compound	symmetry	system	functional	remark	substitution energy E_sub [eV]
NiAgCu2In2	P3m1	Au substituting for Ag, 1 in 6	LDA	doubtful: it includes the strain energy of another functional's geometry	-0.35